Computed values

crystal  system  functional  remark  reaction enthalpy at 298 K [kJ/mol]
gas-phase reaction HfCl4 + SiH3OSiOSiH3 → Hf(SiCl(OSiH3)2)Cl3  second reactant: a molecular model of a twofold Si, which is a silylene; surface modeled: silica  PW6B95-D3(BJ)//ωB97X-D3(BJ)  not checked against measurements  -37.4
gas-phase oxidative-addition pathway from Pt(CH3)2 + Si2H6 to Pt(SiH3)2(CH3)2  -  r²SCAN-D4//ωB97X-D3(BJ)  the same calculation in ωB97M-V missed its lab check on transition metals' reaction enthalpies; a species has a lower, rearranged form  -161.2
the gas-phase reaction Si(NMe2)3(O2CH) → SiH(NMe2)3 + CO2  -  ωB97M(2)//PBE0-D3(BJ)  not checked against measurements  86.8
gas-phase reaction Si(CH3)3(OC(CH3)(CHC(CH3)(O))) → Si(CH3)3(OC(CH2)(CHC(CH3)(O))) + H  -  rev-vdW-DF2//PBE0-D3(BJ)  not checked against measurements  366.0